Computed values

* CuTa2O6 in P-1, (100) surface, 7.3 Å film: r2SCAN (remark: not the ground state) electron affinity 5.14 eV
* tetragonal Sc2RhPd in P4/mmm, (110) surface, t_film = 4.5 Å: r2SCAN+SOC density of states within about 0.2 eV of the Fermi level 0.606 states/eV per atom